Simulation summary

## tungsten hafnium sulfide (WHfS4) in P-3m1, on the lattice of WMoS4
rev-vdW-DF2 results
DOS near EF (about ±0.4 eV): 0.166 states/eV per atom

## SiGe in Cm, on the lattice of SiSn
DFT (LDA) results
calculated energy gap: 0.00 eV
lab value: Si0.5Ge0.5 (alloy, amorphous): optical gap 1.43 eV (film, hydrogenated a-Si,Ge:H, about 50 at.% Ge, magnetron sputtered, Tauc plot)

## cesium manganese nickel fluoride (Cs4MnNi3F12) in R-3m
DFT-PBEsol results
E_f: -2.21 eV/atom

## mercury zinc sulfide (HgZn3S4) in P-4m2, -2.4% biaxial strain in the (001) plane
DFT-r2SCAN results
atomic volume: 20.6 Å³ per atom

## AlGa7N2P6 in R3m
MACE-MPA-0 (machine-learned potential) results
compression modulus: 89 GPa

## Zn6SeTe5 in P3m1, +2% uniaxial strain along [1-100]
vdW-DF-cx results
harmonic mean of the directional hole effective masses: 0.245 m₀
E_strain: 2.074 meV atom⁻¹
uniaxial stress (tension positive): 1.165 GPa

## TiNb3Ru4 intermetallic in P4/mmm
SevenNet-0 (machine-learned potential) results
remark: without LO-TO splitting
highest optical phonon frequency at Γ: 201 1/cm

## magnesium vanadium oxide (MgV4O8) in F-43m
DFT-PBE results
atomic volume: 11.0 Å³ per atom

## tin platinum selenide (SnPtSe4), atomically thin sheet, -2% biaxial strain in its plane
DFT (LDA) results
electron affinity χ: 4.86 eV

## WC-type vanadium nitride, +1% uniaxial strain along [1-100]
DFT-PBEsol results
minimum optical phonon frequency ω_min at the Γ point (imaginary modes negative): 572.6 1/cm

## hafnium zirconium titanium oxide (HfZr2TiO8) in Cm, at 8 GPa
DFT-PBE results
atomic volume: 13.2 Å³ per atom

## tungsten molybdenum sulfide (WMoS4) in R3m, +3% uniaxial strain along [11-20]
PBE+D3(BJ) results
conduction-band effective mass: 0.65 m₀